With RPBE, we obtain for Cl at an Al site of the [-111] Σ7 (321) symmetric tilt grain boundary in RuAl with the CsCl structure (areal solute density 1/1.00 nm⁻²) (remark: not checked against measurements) a solute binding energy at the most stable site relative to a substitutional site in bulk RuAl, negative if bound of -1.06 eV.